hexagonal FeMoB (space group No. 189), in the unit cell of NbFeB by PBEsol → mean nearest-neighbor separation 2.261 angstrom, average Mo-site bond length (11 nearest neighbors) 2.522 angstrom
trigonal InAuAsBr (space group No. 156), in the unit cell of AuInAsI by PBE+D3(BJ) → mean nearest-neighbor separation 2.622 angstrom, average Br-site bond length (3 nearest neighbors) 2.907 angstrom